DFT results

[vdW-DF3-opt1] Cs2Rb2OBr2 [I4/mmm]: CBM effective mass = 0.37 m_0
[BEEF-vdW] B1 Cu1 S1 Se1 [Cc, #9]: CBM effective mass = 0.44 m_0
[DFT (r2SCAN)] Ge6 Mg1 N6 O6 Pb2 [R-3, #148]: CBM effective mass = 1.23 m_0
[TASK] Ca4 Hg1 Mn1 O6 [C2/m, #12]: CBM effective mass = 0.63 m_0
[DFT (r2SCAN)] Be1 Hg3 Te5 Zn1 [P1, #1]: CBM effective mass = 0.06 m_0
[DFT (LDA)] Ba2 S3 Sr1 [Immm, #71] (remark: doubtful): CBM effective mass = 0.41 m_0
[WC] Be2SeTe [I-42d] (remark: doubtful): CBM effective mass = 0.34 m_0
[mBEEF] Al6AsSb5 [C2] (remark: doubtful): CBM effective mass = 0.27 m_0